WRh3 (Pmmn), (001) surface, 9.5 Å film / r²SCAN / mean nearest-neighbor separation 2.636 angstrom / film thickness measured between the outermost atomic centers 7.750 angstrom / shortest interatomic distance d_min 2.618 angstrom
AlGa₃BAs₅ (010) (Cm, no. 8), 3.9 Å film / HSE / mean nearest-neighbor separation 2.240 angstrom / film thickness measured between the outermost atomic centers 2.932 angstrom / shortest interatomic distance d_min 1.980 angstrom
hafnium palladium silicide (Hf₂PdSi₂) (C2/m, no. 12), (100) surface plane, 4.5 Å film / r²SCAN / mean nearest-neighbor separation 2.555 angstrom / film thickness measured between the outermost atomic centers 3.501 angstrom / shortest interatomic distance d_min 2.437 angstrom
VMo₂Se₅Te (Cm, no. 8), sheet, 1 layer / r2SCAN+D3(BJ) / mean nearest-neighbor separation 2.526 angstrom / geometric thickness (center to center of the outermost atoms) 3.540 angstrom / a-axis length 3.346 angstrom / b 17.43 angstrom
MoAlSb (I4mm), (100) surface, 3.4 Å film / r²SCAN / mean nearest-neighbor separation 2.716 angstrom / film thickness measured between the outermost atomic centers 2.248 angstrom / shortest interatomic distance d_min 2.708 angstrom
yttrium iron germanide (YFe₄Ge₂), (100) film, about 7 Å thick, with Si for the outermost Ge / GGA-PBEsol / mean nearest-neighbor separation 2.362 angstrom / geometric thickness (center to center of the outermost atoms) 6.640 angstrom / substituent–host NN distance in the slab 2.247 angstrom
magnesium mercury zinc sulfide (Mg₂HgZnS₄) (I4̄2m, no. 121), (100) surface plane, 5.7 Å film / HSE / mean nearest-neighbor separation 2.302 angstrom / film thickness measured between the outermost atomic centers 6.787 angstrom / shortest interatomic distance d_min 2.143 angstrom
MgZrPd₂ intermetallic (Fm3̄m, no. 225), (110) surface plane, 9.2 Å film / r²SCAN / mean nearest-neighbor separation 2.721 angstrom / film thickness measured between the outermost atomic centers 7.117 angstrom / shortest interatomic distance d_min 2.682 angstrom
YScPd intermetallic (Pnma, no. 62), (001) surface plane, 16.6 Å film / r²SCAN / mean nearest-neighbor separation 2.696 angstrom / film thickness measured between the outermost atomic centers 15.51 angstrom / shortest interatomic distance d_min 2.612 angstrom
cesium manganese indium chloride (CsMnInCl₆) (P312, no. 149), (112̄0) surface plane, 13.1 Å film / HSE / mean nearest-neighbor separation 2.572 angstrom / film thickness measured between the outermost atomic centers 12.92 angstrom / shortest interatomic distance d_min 2.290 angstrom
Cu₃SbTe₄ (100) (I4̄2m, no. 121), 9.0 Å film / r²SCAN / mean nearest-neighbor separation 2.559 angstrom / film thickness measured between the outermost atomic centers 8.912 angstrom / shortest interatomic distance d_min 2.487 angstrom
β-Ni₄Mo (101), 6.0 Å film / r²SCAN / mean nearest-neighbor separation 2.407 angstrom / film thickness measured between the outermost atomic centers 5.099 angstrom / shortest interatomic distance d_min 2.384 angstrom
BaVF6 (R-3), (11-20) surface, 3.7 Å film / r²SCAN / mean nearest-neighbor separation 1.949 angstrom / film thickness measured between the outermost atomic centers 2.501 angstrom / shortest interatomic distance d_min 1.823 angstrom
platinum silver oxide (PtAgO₂) (P2/m, no. 10), (001) surface plane, 14.0 Å film / r²SCAN / mean nearest-neighbor separation 2.041 angstrom / film thickness measured between the outermost atomic centers 12.34 angstrom / shortest interatomic distance d_min 1.987 angstrom
SnCs₂Cl₄Br₂ (100) (I4/mmm, no. 139), 7.5 Å film / HSE / mean nearest-neighbor separation 2.757 angstrom / film thickness measured between the outermost atomic centers 7.109 angstrom / shortest interatomic distance d_min 2.427 angstrom
ScZrRuCo (P4mm), (110) surface, 9.0 Å film / GGA-PBEsol / mean nearest-neighbor separation 2.607 angstrom / film thickness measured between the outermost atomic centers 6.777 angstrom / shortest interatomic distance d_min 2.483 angstrom
Fe8Al2Si (C2/m), (001) surface, 5.3 Å film / GGA-PBEsol / mean nearest-neighbor separation 2.328 angstrom / film thickness measured between the outermost atomic centers 4.598 angstrom / shortest interatomic distance d_min 2.293 angstrom
ZnAlAsS (R3m), (11-20) surface, 7.8 Å film / HSE / mean nearest-neighbor separation 2.322 angstrom / film thickness measured between the outermost atomic centers 6.608 angstrom / shortest interatomic distance d_min 2.233 angstrom
Ti₄Co₃ intermetallic (P6₃/m, no. 176), (0001) surface plane, 4.2 Å film / r²SCAN / mean nearest-neighbor separation 2.257 angstrom / film thickness measured between the outermost atomic centers 3.001 angstrom / shortest interatomic distance d_min 2.218 angstrom
HfAg intermetallic, (001) film, about 13 Å thick, with Ti for the outermost Hf / GGA-PBEsol / mean nearest-neighbor separation 2.805 angstrom / geometric thickness (center to center of the outermost atoms) 10.74 angstrom / substituent–host NN distance in the slab 2.746 angstrom
Zr₂NiCu intermetallic (P2₁/m, no. 11), (001) surface plane, 5.9 Å film / r²SCAN / mean nearest-neighbor separation 2.601 angstrom / film thickness measured between the outermost atomic centers 4.836 angstrom / shortest interatomic distance d_min 2.576 angstrom
Rh2NiSn (Fm-3m), (110) surface, 4.3 Å film / GGA-PBEsol / mean nearest-neighbor separation 2.553 angstrom / film thickness measured between the outermost atomic centers 2.709 angstrom / shortest interatomic distance d_min 2.509 angstrom
IrPtNi₃Al₅ intermetallic (P4mm, no. 99), (110) surface plane, 8.2 Å film / r²SCAN / mean nearest-neighbor separation 2.464 angstrom / film thickness measured between the outermost atomic centers 6.771 angstrom / shortest interatomic distance d_min 2.352 angstrom
La₅Ag₄Cu intermetallic (P4/mmm, no. 123), (110) surface plane, 7.8 Å film / r²SCAN / mean nearest-neighbor separation 3.147 angstrom / film thickness measured between the outermost atomic centers 5.427 angstrom / shortest interatomic distance d_min 2.926 angstrom